DFT results

With ωB97M-V//ωB97X-D3(BJ), we obtain for gaseous YH(NMe2)2 (name: bis(dimethylamido)hydridoyttrium) an energy of the optimised cation relative to the vertically ionised molecule of -0.57 eV and an E(anion, optimized) − E(anion, neutral geometry) of -0.21 eV.
With ωB97M-V//ωB97X-D3(BJ), we obtain for gaseous PtCl2(cod) (name: dichloro(1,5-cyclooctadiene)platinum) an energy of the optimised cation relative to the vertically ionised molecule of -0.28 eV and an E(anion, optimized) − E(anion, neutral geometry) of -0.80 eV.